First-principles data

With r2SCAN+rVV10, we obtain for the etch step (*Ge)SiCl3 → *GeCl + SiCl2(g) (SiCl2 leaving; once the site has reacted with 2 Cl2; Ge in place of three of the site's Si neighbours) on Si(100)-(2×1):Cl with one Cl on each dimer atom (A = 1.18 nm² per surface cell) (remark: includes the strain of a crowded layer) a zero-point correction to the reaction energy (to the separated products) of -0.05 eV.